Calculated properties

an O vacancy with 2 N in place of 2 O beside it near the interface of amorphous SiO2 on amorphous InGaZnO4 (model 2), 3.2 Å into the amorphous InGaZnO4 from interface 1 by HSE06 hybrid DFT (remark: one site in one model; the defect moves or rebonds away from this site) → net spin moment (charge state +4) 0.00 μB
bond scission step AlH(CH3)2* → Al(CH3)2* + H* on the Al/Ni-terminated (110) facet of NiAl decorated with Al adatoms at 12.8 nm⁻², surface cell area 0.94 nm² by rev-vdW-DF2 (remark: this method missed its lab check on clean surfaces' barriers; an adsorbed state may be short-lived; the surface itself rearranges; the top lies below the separated reactants or products) → reverse activation barrier from the separately adsorbed products -0.04 eV
Si–Si bond cleavage in the silicon cluster model SiH3-SiH3 by OH⁻ in aqueous solution, 3 added explicit waters, c(etchant) = 1 mol/L, along the associative path by ωB97M-V/SMD//B3LYP-D4 (remark: this method missed its lab check) → gas-phase electronic part of the Gibbs energy barrier at 25 °C -68.0 kJ/mol, continuum solvation part of the Gibbs energy barrier at 25 °C 54.2 kJ/mol, zero-point part of the Gibbs energy barrier at 25 °C 12.8 kJ/mol, thermal enthalpy part of the Gibbs energy barrier at 25 °C -3.3 kJ/mol, entropic (-TΔS) part of the Gibbs energy barrier at 25 °C 54.7 kJ/mol
isolated Au atom on substrate-free 1H-WS2 single layer with two side-by-side through-thickness S divacancies, adsorption geometry, 77-atom sheet under periodic boundary conditions by r2SCAN+rVV10 → highest filled level relative to the vacuum (on the atom's side) -5.22 eV, lowest empty level relative to the vacuum (on the atom's side) -4.80 eV
second intermediate in the aqueous cleavage of the Si-O bond of Si(OH)2F-OSi(OH)3 (a cluster model of SiO2) by water (helped by H3PO4), 3 further explicit waters, etchant at 1 mol/L, associative path; at this point: adduct by ωB97M-V/SMD//B3LYP-D4 → Si-O Wiberg bond order (bond to the leaving group) 0.35, intrinsic atomic orbital charge on the central Si 1.94 e, intrinsic atomic orbital charge on the leaving O -0.86 e
a shorted capacitor of polar (Pca21) Hf0.5Zr0.5O2 (111) between Ru(0001) electrodes, 6 cation planes thick, ordered alloy, hcp Ru strained to fit the film, abrupt single-domain model, polarization counted from cubic fluorite, planes counted from the interface that the polarization points away from by r2SCAN+rVV10 (remark: not checked against measurements) → out-of-plane polar cation-anion offset in cation plane 1 0.16 Å, out-of-plane polar cation-anion offset in cation plane 2 0.19 Å, out-of-plane polar cation-anion offset in cation plane 3 0.18 Å, out-of-plane polar cation-anion offset in cation plane 4 0.18 Å, out-of-plane polar cation-anion offset in cation plane 5 0.18 Å, out-of-plane polar cation-anion offset in cation plane 6 0.23 Å
single Rh atom on S-deficient freestanding monolayer 1T-ZrS2, with a closest pair of S atoms removed from the top and bottom surfaces by r2SCAN+rVV10 (remark: this method missed its lab check; the empty opening is metastable) → binding energy (at its deepest site, against the free atom, positive if bound) 6.08 eV, energy relative to the free atom (at the transition state for passing through) -4.84 eV, energy relative to bulk Rh (at its deepest site) -0.29 eV, energy relative to bulk Rh (at the transition state for passing through) 0.95 eV, energy relative to an adatom on the pristine sheet (at its deepest site) -1.55 eV, energy relative to an adatom on the pristine sheet (at the transition state for passing through) -0.31 eV
Tc + Pb system (two neutral atoms in free space), lowest electronic state found, relative to the separated-atom limit by scalar-relativistic LDA (remark: not checked against measurements; lacks spin-orbit coupling, which matters here) → interaction energy (1.8 Å apart) 6.926 eV, interaction energy (2 Å apart) 0.107 eV, interaction energy (2.2 Å apart) -2.781 eV, interaction energy (2.4 Å apart) -3.717 eV
gas-phase dissociative ionization e⁻ + MoO(acac) → Mo(acac) + O⁺ + 2 e⁻, acac: acetylacetonato by r2SCAN-D4//ωB97X-D3(BJ) (remark: not checked against measurements; a ground state's spin is unsure) → thermochemical threshold energy at 0 K 20.99 eV
reaction CH3NC(CH3)NCH2* + O* → CH3NC(CH3)NCH* + OH* on the Co(0001) surface by optB88-vdW//rev-vdW-DF2 (remark: not checked against measurements) → reaction energy (each species adsorbed separately) 0.14 eV
a-In–Ga–Zn–O with cation ratio In:Ga:Zn = 10:1:1, O atom (bonded to 2 In and 2 Zn; 2.37 Å from the defect) at an O vacancy holding one H (charge -1; as H on metal; the missing O was bonded to 4 In; nearest metals In at 2.2 Å, In at 2.4 Å, In at 2.5 Å, In at 2.6 Å and In at 2.6 Å) by HSE06 on r2SCAN geometries (remark: such values missed their lab check; a learned potential made the glass; it may ionize in a larger cell; metals trap two of the electrons, and in HSE06 such forms are almost never as stable as charge +1) → quadrupole coupling C_Q of ¹⁷O 2.48 MHz
Ti2Ni2In [P42/mnm], structure optimized with r2SCAN by PBEsol + Boltzmann transport with a constant mean free path (remark: the same calculation in r2SCAN missed its lab check; so anisotropic that a polycrystal's value can lie far from the mean) → apparent carrier density from the size of the mean Hall coefficient at 295 K 1.21 ×10²² cm⁻³, Hall mobility at 295 K per nm of mean free path 3.22 cm²/(V s)